First-principles data

With rev-vdW-DF2, we obtain for MoO(OH)I2 adsorbed on Mo(111) a shortest bond from adsorbate Mo to surface Mo of 2.53 Å, a shortest bond from adsorbate I to surface Mo of 2.82 Å, a shortest bond from adsorbate O to surface Mo of 2.01 Å, a longest Mo-I bond length within the adsorbate of 3.26 Å, a longest Mo-O bond length within the adsorbate of 2.18 Å and a O-H bond length within the adsorbate of 0.98 Å.